Simulation summary

Formula; Space group; System; Theory; Electron affinity [eV]
HfNi₂Sn₂Zr; R3m; (11-20) surface, thickness t = 8.5 Å; GGA-PBE; 3.7